r2SCAN-D4/SMD//B3LYP-D4 gives the HF-induced splitting of the Si–N bond in a water-solvated silicon nitride cluster (Si(NH2)2(OH)-NHSiH3) (6 additional explicit water molecules, 1 M etchant, associative mechanism) (remark: this method missed its lab check) a Gibbs free energy of TS7 relative to separated reactants (Si–N cleavage, 25 °C) of -35.1 kJ/mol and a Gibbs free energy of the product complex relative to the separated reactants at 25 °C of -70.8 kJ/mol.